First-principles data

Ce3Pt3In2Sn (Amm2) by DFT-r2SCAN => density of states at the Fermi level with spin-orbit coupling 1.37 per eV per atom
Au5Ge2Sb2 (C2/m) by DFT-r2SCAN => density of states at the Fermi level with spin-orbit coupling 0.43 per eV per atom